First-principles data

Q: What does DFT (PBE) give for CsRaI₃ in Pnma?
A: The V/N is 59.6 Å³ per atom.